Task: estimate the DFT-r2SCAN result for an O atom (bonded to 2 In and 1 Ga; to 2 In, 1 Ga and 1 Zn without the defect; 3.87 Å from the defect) at interstitial H (charge -1; as H on metal; nearest metals Ga at 1.6 Å, In at 2.6 Å, Zn at 2.7 Å, In at 3.4 Å and Ga at 3.6 Å) in low-density non-crystalline InGaZnO₄ (mass density 4.75 g/cm³) (remark: not checked against measurements; a learned potential made the glass; usually not the lowest form at this charge; without the cell's charged background, about 0.2 eV higher per unit of positive charge; with the core hole its sign may differ).
Answer: initial-state O 1s binding-energy shift (relative to its element's mean in the defect-free film) -0.48 eV and initial-state O 1s binding-energy shift (relative to the same atom without the defect) -0.44 eV